With PBE+D3(BJ), we obtain for a freestanding sheet of SSe5Sn3 (R3) (1L) an E_form of -0.31 eV per atom. With PBE, we obtain for 2H-CdI2 (remark: doubtful: it includes the strain energy of another functional's geometry) an E_form of -0.69 eV per atom. In experiments on it, the formation enthalpy is -203 kJ/mol (CdI2 type).